We ran HSE06 on the vacancy-H pair (V_Si–H_i) in quartz (SiO2) (#154) (lowest formation energy configuration for each q) (remark: the supercell may bias an open shell's anisotropy; depends on the cell's size; not checked against measurements) and found that its dE_f/dε for biaxial strain in the (001) plane, tension positive, q = 0 is -43 meV/%, its strain sensitivity of the defect formation energy under [100] uniaxial tensile stress, signed minimum over orientations (q = 0) is -73 meV/% and its strain derivative of the defect formation energy for uniaxial stress along [100] (tensile strain positive), charge state 0, maximum over defect orientations is 60 meV/%. We ran r2SCAN on the S-Cu pair (S_O–Cu_i) in monoclinic HfO2 (lowest formation energy configuration for each q) (remark: the supercell may bias an open shell's anisotropy; not checked against measurements) and found that its change in formation energy per unit tensile biaxial strain in the (001) plane for charge state +2 with the Fermi level at the valence band maximum is -337 meV/% and its dE^f/dε under [100] uniaxial tension, charge state +2, EF = EV is -42 meV/%. We ran r2SCAN on Ca on Zr's site next to Ta on Zr's site in monoclinic ZrO2 (P21/c) (in its lowest form at each charge) (remark: the supercell may bias an open shell's anisotropy; not checked against measurements) and found that its change in formation energy per unit tensile biaxial strain in the (001) plane for charge state -2 with the Fermi level at the valence band maximum is -145 meV/% and its dE^f/dε under [100] uniaxial tension, charge state -2, EF = EV is -108 meV/%. We ran HSE06 on the Al-vacancy pair (Al_Si–V_O) in ZrSiO4 (#141) (lowest formation energy configuration for each q) (remark: the supercell may bias an open shell's anisotropy; not checked against measurements) and found that its dE_f/dε for biaxial strain in the (001) plane, tension positive, q = 0 is 5 meV/%, its strain sensitivity of the defect formation energy under [100] uniaxial tensile stress, signed minimum over orientations (q = 0) is -5 meV/% and its strain derivative of the defect formation energy for uniaxial stress along [100] (tensile strain positive), charge state 0, maximum over defect orientations is 10 meV/%.